Relaxed structures from a DFT study of interstitial Li at the B core of the 90° Shockley partial in BAs (F-43m)

They can include metastable forms and reference structures, such as a clean host or a free molecule. Learned potentials proposed many of the starting structures, and made any amorphous part.

The defect in the dipole's cell (As288B288Li, charge +1), relaxed in r2SCAN:
577
Lattice="16.5858 -16.6472 0.0114 18.557 16.6472 -0.0169 0 0 13.5337" pbc="T T T"
As 17.324 -14.205 0.022
B 19.235 -13.493 0.022
As 13.286 -11.442 0.016
As 19.15 -11.423 0.015
B 15.238 -10.739 0.017
B 21.066 -10.701 0.01
As 9.282 -8.68 0.017
As 15.204 -8.658 0.013
As 21.039 -8.648 0.008
B 17.162 -7.967 0.012
As 17.182 -5.891 0.013
As 22.987 -5.915 0.003
B 24.933 -5.26 0.02
B 7.254 -5.178 0.01
B 13.268 -5.186 0.011
B 19.145 -5.203 0.009
As 24.966 -3.209 0.03
As 7.18 -3.09 0.004
As 13.354 -3.103 0.016
As 19.229 -3.129 0.01
B 3.211 -2.429 0.024
B 15.367 -2.419 0.011
B 21.2 -2.448 0.001
As 15.599 -0.345 0.031
B 0.981 0.355 0.031
B 17.576 0.352 0.008
As 17.8 2.425 0.01
As 29.997 2.376 0.016
As 6.473 2.499 0.009
As 12.079 2.566 0.033
B 25.824 3.015 0.035
B 19.788 3.119 0.007
B 31.937 3.128 0.01
B 14.015 3.182 0.006
As 25.849 5.133 0.016
As 14.08 5.232 0.009
As 19.891 5.194 0.007
B 27.84 5.845 0.005
B 16.024 5.905 0.005
B 21.873 5.875 0.009
As 10.25 7.981 -0.006
As 16.054 7.964 0.006
As 21.905 7.961 0.006
B 12.19 8.638 0.015
B 17.994 8.66 0.003
B 23.874 8.652 0.011
As 12.183 10.677 0.032
As 17.976 10.731 0.001
As 23.856 10.748 0.003
B 14.104 11.373 -0.004
B 19.913 11.432 0.001
As 19.835 13.508 0
B 15.941 14.178 -0.007
B 26.908 -2.583 0.109
As 2.981 -0.339 0.064
B 6.711 0.407 0.079
B 11.657 0.568 0.335
As 27.214 -0.588 0.412
B 9.955 0.558 0.993
As 29.49 -0.557 1.544
As 9.326 2.542 1.521
As 10.305 -3.014 1.594
B 7.355 5.977 1.648
As 14.406 -14.214 1.71
B 16.332 -13.5 1.713
As 16.236 -11.429 1.708
As 22.034 -11.392 1.694
B 12.256 -10.783 1.707
B 18.171 -10.73 1.706
As 12.237 -8.672 1.7
As 18.137 -8.659 1.703
As 23.929 -8.643 1.68
B 8.291 -7.966 1.71
B 14.213 -7.973 1.707
B 20.078 -7.962 1.7
B 25.873 -8.002 1.696
As 25.874 -5.974 1.706
As 14.234 -5.88 1.709
As 20.096 -5.898 1.7
As 8.289 -5.841 1.698
B 16.216 -5.197 1.706
B 22.046 -5.218 1.697
B 10.281 -5.13 1.65
As 22.114 -3.152 1.698
As 4.239 -3.105 1.717
As 16.302 -3.117 1.71
B 29.702 -2.583 1.696
B 24.066 -2.492 1.714
B 6.195 -2.367 1.73
B 12.39 -2.363 1.684
B 18.291 -2.427 1.701
As 18.492 -0.354 1.695
As 24.24 -0.408 1.683
B 20.491 0.343 1.669
B 33.228 0.347 1.684
B 14.709 0.366 1.728
As 14.905 2.442 1.705
As 20.747 2.412 1.691
As 3.631 2.456 1.708
B 28.871 2.982 1.704
B 16.868 3.128 1.702
B 22.782 3.076 1.693
B 5.506 3.199 1.692
B 11.177 3.306 1.688
As 28.828 5.12 1.695
As 16.967 5.199 1.699
As 22.859 5.167 1.697
As 11.204 5.312 1.694
B 24.86 5.833 1.717
B 13.143 5.935 1.699
B 18.929 5.892 1.697
As 13.159 7.972 1.705
As 18.965 7.967 1.696
As 24.877 7.954 1.703
B 15.09 8.656 1.698
B 20.924 8.662 1.696
As 15.073 10.711 1.697
As 20.908 10.745 1.695
B 16.993 11.418 1.693
B 22.862 11.455 1.696
As 16.918 13.485 1.686
B 18.828 14.199 1.69
As 18.614 16.29 1.697
B 27.804 -5.321 1.755
As 27.8 -3.293 1.799
As 12.75 -0.296 1.792
B 3.953 0.377 1.768
As 26.739 2.314 1.776
As 6.019 -0.267 1.871
B 26.195 0.284 1.939
As 9.854 -0.241 3.034
B 8.345 3.28 3.246
B 9.403 -2.301 3.291
As 32.277 -0.385 3.343
B 23.307 0.305 3.345
B 30.235 0.31 3.316
As 8.328 5.302 3.311
As 17.328 -14.204 3.404
B 19.236 -13.49 3.407
As 13.281 -11.449 3.397
As 19.148 -11.424 3.398
B 15.236 -10.745 3.397
B 21.067 -10.718 3.392
As 9.28 -8.683 3.399
As 15.204 -8.663 3.396
As 21.036 -8.663 3.39
B 11.25 -7.955 3.387
B 17.161 -7.97 3.394
B 22.967 -7.978 3.377
As 17.183 -5.895 3.394
As 22.972 -5.94 3.387
As 11.258 -5.837 3.37
B 24.914 -5.317 3.391
B 13.254 -5.164 3.399
B 19.144 -5.203 3.391
B 7.308 -5.111 3.398
As 24.93 -3.299 3.397
As 30.641 -3.21 3.408
As 13.314 -3.07 3.41
As 19.227 -3.132 3.39
As 7.294 -2.974 3.392
B 3.194 -2.433 3.401
B 15.345 -2.409 3.405
B 21.19 -2.445 3.386
As 21.355 -0.37 3.372
As 2.965 -0.341 3.416
As 15.565 -0.335 3.443
B 0.99 0.357 3.391
B 17.573 0.353 3.41
As 17.802 2.425 3.393
As 23.716 2.364 3.414
As 29.965 2.384 3.376
As 12.029 2.482 3.376
As 6.464 2.558 3.392
B 13.978 3.144 3.392
B 19.794 3.117 3.386
B 31.924 3.117 3.377
As 25.843 5.127 3.434
As 14.065 5.209 3.39
As 19.895 5.195 3.387
B 27.839 5.838 3.396
B 16.013 5.891 3.389
B 21.88 5.879 3.387
B 10.248 5.97 3.377
As 10.251 7.994 3.388
As 16.048 7.955 3.388
As 21.914 7.971 3.386
B 12.194 8.637 3.401
B 17.989 8.654 3.387
B 23.89 8.673 3.39
As 12.189 10.669 3.421
As 17.972 10.726 3.384
As 23.885 10.784 3.384
B 14.102 11.382 3.396
B 19.907 11.426 3.384
As 19.826 13.501 3.38
B 15.938 14.18 3.376
B 26.827 -2.595 3.507
B 11.794 0.397 3.451
B 25.814 3.008 3.477
B 6.92 0.563 3.691
As 26.516 -0.592 3.811
B 8.567 0.56 4.396
As 24.228 -0.565 4.929
As 9.186 2.524 4.922
As 10.293 -3.008 5.042
B 33.218 0.346 5.046
B 7.367 5.957 5.027
As 14.39 -14.218 5.089
B 16.323 -13.507 5.093
As 16.23 -11.434 5.091
As 22.034 -11.387 5.089
B 12.28 -10.75 5.088
B 18.166 -10.735 5.089
As 12.252 -8.655 5.079
As 18.132 -8.665 5.087
As 23.935 -8.65 5.064
B 8.289 -7.968 5.091
B 14.221 -7.962 5.085
B 20.072 -7.971 5.081
B 25.872 -7.987 5.087
As 25.873 -5.957 5.097
As 14.24 -5.876 5.084
As 20.087 -5.911 5.083
As 8.289 -5.845 5.086
B 27.809 -5.307 5.124
B 16.221 -5.195 5.085
B 22.031 -5.24 5.077
B 10.274 -5.127 5.066
As 22.083 -3.192 5.078
As 4.221 -3.122 5.084
As 16.309 -3.119 5.087
B 24.024 -2.578 5.074
B 29.661 -2.507 5.087
B 6.156 -2.369 5.082
B 12.34 -2.351 5.121
B 18.296 -2.426 5.083
As 18.499 -0.352 5.092
As 29.48 -0.413 5.055
B 20.478 0.348 5.072
B 3.841 0.373 5.119
B 14.585 0.372 5.145
As 14.888 2.44 5.091
As 20.733 2.418 5.083
As 3.632 2.461 5.086
B 16.861 3.122 5.083
B 22.751 3.098 5.084
B 28.953 3.086 5.096
B 5.517 3.216 5.088
B 11.126 3.179 5.059
As 11.175 5.237 5.063
As 16.964 5.197 5.081
As 22.848 5.181 5.084
As 28.878 5.174 5.083
B 13.12 5.901 5.081
B 18.928 5.887 5.079
B 24.846 5.857 5.101
As 13.147 7.95 5.088
As 18.965 7.963 5.078
As 24.872 7.964 5.086
B 15.085 8.637 5.079
B 20.923 8.655 5.078
As 15.074 10.692 5.078
As 20.904 10.738 5.075
B 16.992 11.416 5.075
B 22.855 11.443 5.075
As 16.922 13.488 5.07
B 18.835 14.2 5.072
As 18.627 16.291 5.06
As 27.798 -3.275 5.16
As 5.794 -0.286 5.17
As 12.505 -0.263 5.245
As 26.987 2.348 5.165
B 27.53 0.306 5.327
As 8.672 -0.269 6.4
B 9.134 -2.33 6.664
As 21.435 -0.378 6.728
As 32.355 -0.377 6.748
B 23.486 0.306 6.7
B 30.413 0.305 6.716
As 23.755 2.373 6.745
B 8.34 3.261 6.653
As 8.319 5.288 6.713
As 17.324 -14.205 6.787
B 19.234 -13.494 6.785
As 13.286 -11.442 6.783
As 19.149 -11.423 6.78
B 15.238 -10.739 6.784
B 21.066 -10.701 6.774
As 9.282 -8.679 6.784
As 15.204 -8.658 6.779
As 21.039 -8.648 6.773
B 11.256 -7.965 6.769
B 17.162 -7.967 6.779
B 22.975 -7.961 6.757
As 11.272 -5.857 6.751
As 17.182 -5.891 6.778
As 22.987 -5.914 6.769
B 24.933 -5.26 6.786
B 7.256 -5.171 6.777
B 13.265 -5.179 6.775
B 19.145 -5.203 6.775
As 24.966 -3.209 6.797
As 30.642 -3.226 6.762
As 7.188 -3.08 6.769
As 13.346 -3.092 6.775
As 19.228 -3.129 6.775
B 3.212 -2.429 6.789
B 15.36 -2.416 6.777
B 21.2 -2.448 6.767
As 2.984 -0.339 6.829
As 15.58 -0.342 6.79
B 0.982 0.355 6.797
B 6.74 0.397 6.84
B 17.564 0.352 6.772
As 17.795 2.424 6.776
As 29.997 2.376 6.783
As 6.486 2.49 6.768
As 12.066 2.555 6.788
B 25.824 3.015 6.802
B 19.785 3.119 6.773
B 31.937 3.128 6.777
B 14.003 3.179 6.776
As 25.849 5.134 6.783
As 14.077 5.229 6.775
As 19.89 5.194 6.773
B 27.84 5.845 6.772
B 10.247 5.947 6.751
B 16.021 5.903 6.773
B 21.873 5.876 6.776
As 10.251 7.978 6.76
As 16.053 7.963 6.773
As 21.905 7.961 6.773
B 12.19 8.637 6.782
B 17.994 8.659 6.77
B 23.875 8.654 6.777
As 12.183 10.676 6.799
As 17.976 10.73 6.768
As 23.858 10.751 6.77
B 14.104 11.372 6.763
B 19.913 11.432 6.768
As 19.835 13.508 6.767
B 15.941 14.178 6.76
B 26.908 -2.583 6.876
B 11.609 0.572 7.061
As 27.214 -0.588 7.178
B 9.955 0.574 7.74
As 29.491 -0.557 8.311
As 9.325 2.546 8.281
As 23.928 -8.643 8.441
B 10.281 -5.128 8.417
As 10.303 -3.012 8.356
As 24.24 -0.408 8.449
B 20.491 0.343 8.433
B 5.503 3.199 8.443
B 11.176 3.307 8.447
B 7.355 5.976 8.4
As 14.406 -14.214 8.477
B 16.332 -13.5 8.479
As 16.236 -11.429 8.474
As 22.034 -11.393 8.455
B 12.256 -10.783 8.474
B 18.171 -10.73 8.472
As 12.237 -8.672 8.466
As 18.137 -8.66 8.469
B 8.291 -7.965 8.476
B 14.213 -7.973 8.472
B 20.078 -7.962 8.466
B 25.873 -8.003 8.461
As 25.874 -5.975 8.472
As 14.234 -5.88 8.471
As 20.096 -5.898 8.466
As 8.29 -5.84 8.463
B 27.804 -5.321 8.521
B 16.216 -5.197 8.471
B 22.046 -5.218 8.462
As 22.114 -3.152 8.464
As 4.24 -3.104 8.484
As 16.302 -3.118 8.472
B 29.702 -2.583 8.463
B 24.066 -2.492 8.481
B 6.196 -2.366 8.494
B 12.389 -2.36 8.45
B 18.291 -2.427 8.466
As 18.492 -0.354 8.455
As 12.736 -0.29 8.527
B 33.229 0.347 8.45
B 3.955 0.377 8.531
B 14.702 0.366 8.494
As 26.739 2.314 8.543
As 14.902 2.442 8.469
As 20.748 2.412 8.456
As 3.63 2.456 8.469
B 28.871 2.982 8.471
B 16.866 3.127 8.469
B 22.783 3.076 8.459
As 28.828 5.12 8.462
As 16.966 5.199 8.465
As 22.859 5.167 8.463
As 11.204 5.311 8.459
B 24.86 5.833 8.484
B 13.142 5.936 8.465
B 18.928 5.892 8.464
As 13.159 7.972 8.472
As 18.965 7.967 8.463
As 24.877 7.954 8.469
B 15.09 8.656 8.464
B 20.924 8.662 8.463
As 15.073 10.711 8.464
As 20.908 10.745 8.461
B 16.993 11.418 8.459
B 22.862 11.456 8.462
As 16.919 13.485 8.453
B 18.828 14.199 8.457
As 18.614 16.29 8.463
As 27.8 -3.294 8.566
As 6.021 -0.267 8.625
B 26.195 0.284 8.705
As 9.831 -0.249 9.768
B 8.319 3.296 9.978
B 22.967 -7.979 10.142
As 11.259 -5.837 10.136
B 9.395 -2.309 10.059
As 21.355 -0.37 10.138
As 32.277 -0.384 10.11
B 23.307 0.305 10.111
B 30.235 0.31 10.083
As 29.966 2.384 10.143
As 12.03 2.488 10.136
As 6.445 2.563 10.148
B 31.925 3.117 10.144
As 8.32 5.316 10.069
B 10.246 5.97 10.141
As 19.826 13.501 10.147
B 15.938 14.18 10.143
As 17.328 -14.204 10.17
B 19.237 -13.489 10.171
As 13.281 -11.449 10.163
As 19.148 -11.424 10.163
B 15.236 -10.745 10.164
B 21.067 -10.718 10.155
As 9.28 -8.683 10.165
As 15.204 -8.663 10.162
As 21.036 -8.662 10.155
B 11.25 -7.956 10.154
B 17.162 -7.97 10.161
As 17.183 -5.895 10.16
As 22.972 -5.94 10.152
B 24.914 -5.317 10.158
B 13.257 -5.17 10.163
B 19.144 -5.203 10.158
B 7.307 -5.113 10.165
As 24.93 -3.299 10.164
As 30.641 -3.21 10.174
As 13.322 -3.079 10.166
As 19.227 -3.132 10.156
As 7.29 -2.977 10.159
B 3.194 -2.433 10.166
B 15.352 -2.412 10.17
B 21.19 -2.445 10.152
As 2.964 -0.341 10.179
As 15.581 -0.339 10.196
B 0.99 0.357 10.157
B 11.815 0.384 10.207
B 17.582 0.353 10.172
As 17.806 2.426 10.158
As 23.717 2.364 10.181
B 25.814 3.008 10.244
B 13.982 3.145 10.161
B 19.796 3.117 10.152
As 25.843 5.127 10.201
As 14.065 5.211 10.156
As 19.896 5.196 10.153
B 27.839 5.837 10.162
B 16.015 5.891 10.156
B 21.881 5.879 10.154
As 10.25 7.995 10.154
As 16.048 7.955 10.154
As 21.914 7.971 10.152
B 12.194 8.638 10.168
B 17.99 8.654 10.154
B 23.89 8.672 10.157
As 12.189 10.67 10.188
As 17.972 10.726 10.151
As 23.884 10.784 10.151
B 14.102 11.382 10.163
B 19.907 11.427 10.151
B 26.827 -2.595 10.274
B 6.896 0.565 10.445
As 26.516 -0.592 10.578
B 8.523 0.568 11.14
As 24.228 -0.565 11.696
As 9.121 2.611 11.682
As 12.253 -8.656 11.846
As 23.933 -8.647 11.831
B 20.073 -7.971 11.848
As 20.087 -5.911 11.849
B 22.031 -5.241 11.844
B 10.277 -5.129 11.834
As 22.083 -3.192 11.845
As 10.294 -3.006 11.809
B 24.024 -2.578 11.841
B 6.153 -2.37 11.85
B 18.299 -2.426 11.85
As 29.48 -0.413 11.822
B 20.481 0.348 11.838
B 33.219 0.346 11.813
As 20.735 2.418 11.85
B 16.87 3.125 11.849
B 11.116 3.19 11.824
As 11.174 5.248 11.832
As 16.967 5.198 11.848
As 28.879 5.174 11.85
B 13.123 5.902 11.848
B 18.931 5.888 11.846
B 7.364 5.96 11.795
As 18.965 7.964 11.845
B 15.085 8.638 11.846
B 20.923 8.656 11.845
As 15.074 10.692 11.845
As 20.904 10.738 11.841
B 16.992 11.416 11.842
B 22.855 11.442 11.842
As 16.922 13.488 11.837
B 18.835 14.2 11.839
As 18.627 16.291 11.826
As 14.391 -14.218 11.856
B 16.324 -13.507 11.86
As 16.231 -11.433 11.858
As 22.031 -11.384 11.856
B 12.281 -10.751 11.855
B 18.167 -10.735 11.856
As 18.132 -8.665 11.854
B 8.29 -7.969 11.858
B 14.222 -7.964 11.852
B 25.872 -7.986 11.854
As 25.873 -5.956 11.863
As 14.242 -5.878 11.85
As 8.29 -5.846 11.852
B 27.808 -5.306 11.891
B 16.222 -5.197 11.852
As 27.798 -3.275 11.927
As 4.218 -3.123 11.851
As 16.313 -3.121 11.853
B 29.661 -2.507 11.854
B 12.361 -2.38 11.885
As 18.504 -0.352 11.858
As 5.782 -0.286 11.935
B 3.833 0.374 11.886
B 14.643 0.376 11.906
As 26.987 2.348 11.932
As 14.9 2.445 11.856
As 3.627 2.462 11.853
B 22.752 3.098 11.851
B 28.954 3.086 11.863
B 5.511 3.219 11.854
As 22.849 5.181 11.851
B 24.847 5.857 11.868
As 13.147 7.952 11.855
As 24.872 7.964 11.853
As 12.618 -0.31 11.998
B 27.53 0.306 12.094
Li 10.514 0.769 12.058
As 8.624 -0.294 13.213
B 9.13 -2.348 13.44
B 8.321 3.28 13.446
B 11.256 -7.966 13.535
B 22.975 -7.962 13.527
As 11.273 -5.859 13.519
As 30.642 -3.226 13.529
As 21.434 -0.379 13.496
As 32.355 -0.377 13.515
B 23.486 0.306 13.468
B 30.413 0.305 13.483
As 23.755 2.373 13.512
As 8.312 5.303 13.49
B 10.245 5.95 13.523
